{"compound": "Ta₆AgSn", "space_group": "Pm3̄, cubic", "method": "r²SCAN", "remark": "doubtful: the average over energy may be far from the value at the Fermi level itself, and can even change the other way", "density of states within about 0.2 eV of the Fermi level [states/eV per atom]": 1.345}
{"compound": "Ta₃Al₂Si₄", "space_group": "C2, monoclinic", "method": "PBEsol", "density of states within about 0.2 eV of the Fermi level [states/eV per atom]": 0.198, "shear modulus (Hill average) [GPa]": 128.8, "Young's modulus (Hill average) [GPa]": 311.0, "Poisson's ratio (Hill average)": 0.207, "longitudinal speed of sound in a polycrystal [km/s]": 6.309, "transverse speed of sound in a polycrystal [km/s]": 3.833}
{"compound": "SrCuIrGe₂", "space_group": "I4̄m2, tetragonal", "method": "HSE06", "density of states within about 0.2 eV of the Fermi level [states/eV per atom]": 0.372}
{"compound": "Ti₃Pt₄", "space_group": "I4/mmm, tetragonal", "system": "-0.8% axial strain in the [100] direction", "method": "r²SCAN+SOC", "density of states within about 0.2 eV of the Fermi level [states/eV per atom]": 0.714}